AM05 run on NbVB2 (space group P-1) (remark: doubtful: it includes the strain energy of another functional's geometry) finished: E_form = -0.87 eV/atom
DFT-PBEsol run on Sc2TiNbGe2 (space group P-4m2) finished: E_form = -0.74 eV/atom
PET-OMat-S (machine-learned potential) run on SrPt2Zn3 (space group #12) finished: E_form = -0.59 eV/atom
DFT-HSE06 run on Y3Ir3Sn (space group #63) (remark: doubtful: it includes the strain energy of another functional's geometry) finished: E_form = -0.90 eV/atom
vdW-DF2 run on Ni2SnSb (space group P-6m2) finished: E_form = 0.00 eV/atom
DFT-PBEsol run on SrNiZnSi (space group R3m) finished: E_form = -0.40 eV/atom
DFT (LDA) run on Hf3NbC3N (space group #38) (remark: doubtful: it includes the strain energy of another functional's geometry) finished: E_form = -1.23 eV/atom
vdW-DF-C09 run on BaNiPb3 (space group I4mm) finished: E_form = -0.30 eV/atom
DFT-PBEsol run on HgSbP (space group R3m) finished: E_form = 0.13 eV/atom
DFT-HSE06 run on Pb2SiGe2 (space group #160) (remark: doubtful: it includes the strain energy of another functional's geometry) finished: E_form = 0.30 eV/atom
DFT-r2SCAN run on ordered Fe5Sn0.5Si0.5 (space group #12) finished: E_form = -0.04 eV/atom
OFR2 run on Au6InSb (space group #139) finished: E_form = -0.04 eV/atom
DFT-PBEsol run on MgCd2Zn2O5 (space group Cc) finished: E_form = -1.52 eV/atom
DFT-r2SCAN run on HfTi5Sn2O (space group #8) finished: E_form = -0.91 eV/atom
vdW-DF-C09 run on ScBi3Sb2Te9 (space group #156) (remark: doubtful: it includes the strain energy of another functional's geometry) finished: E_form = -0.35 eV/atom
PBEsol+SOC run on PoCl2 (space group #123), starting from the P4/mmm structure finished: E_form = -0.47 eV/atom
PET-OMAD-S (machine-learned potential) run on Ti3TaSn2 (space group #164) finished: E_form = -0.36 eV/atom
DFT-HSE06 run on Ca2Ag2CuNi7 (space group #6) finished: E_form = 0.05 eV/atom
rVV10 run on W3MoS6Se2 (space group P3m1) finished: E_form = -0.81 eV/atom
DFT-PBEsol run on Cs2SnO2 (space group #2) finished: E_form = -1.42 eV/atom
MACE-MPA-0 (machine-learned potential) run on Mo2AsN (space group #25) finished: E_form = -0.09 eV/atom
RPA@r2SCAN run on LaZrO2 (space group R-3m) finished: E_form = -2.70 eV/atom
DFT-PBEsol run on LaAuTe2 (space group #166) finished: E_form = -0.74 eV/atom
DFT-HSE06 run on Au5NiBi (space group #123) finished: E_form = 0.13 eV/atom
DFT-PBEsol run on Ba2ZrTaO6 (space group #225) finished: E_form = -3.19 eV/atom
DFT (LDA) run on VN4 (space group #2) (remark: not the ground state; doubtful: it includes the strain energy of another functional's geometry) finished: E_form = -0.15 eV/atom
SevenNet-l3i5+D3(BJ) (machine-learned potential) run on NaMgScI6 (space group #149) finished: E_form = -1.46 eV/atom
rev-vdW-DF2 run on Zr2Ti2Si3GeTe4 (space group C2) (remark: doubtful: it includes the strain energy of another functional's geometry) finished: E_form = -0.71 eV/atom
optB88-vdW run on KBaHgBi (space group F-43m) finished: E_form = -0.71 eV/atom
LAK run on RbRuO3 (space group #166) (remark: doubtful: it includes the strain energy of another functional's geometry) finished: E_form = -1.45 eV/atom
DFT-r2SCAN run on SrAuS2 (space group #166) (remark: doubtful: the cell's symmetry or starting geometry may have kept it from a lower structure) finished: E_form = -0.98 eV/atom
DFT-r2SCAN run on Li2CsAsI6 (space group #148) finished: E_form = -1.14 eV/atom